First-principles data

crystal	space group	case	theory	remark	equilibrium log₁₀[c_pair/(c1 c2)] in dilute solution at 100 °C (c1 and c2 for unpaired atoms, all concentrations per host atom)	equilibrium log₁₀[c_pair/(c1 c2)] in dilute solution at 400 °C (c1 and c2 for unpaired atoms, all concentrations per host atom)
Ru	P6_3/mmc, No. 194	pair of substitutional manganese (replacing ruthenium) and interstitial oxygen atoms, supercell size: 96 sites	RPBE on rescaled r²SCAN geometries	not checked against measurements; the functionals find different magnetic states; only an order of magnitude, with no vibrational entropy	12.6	7.0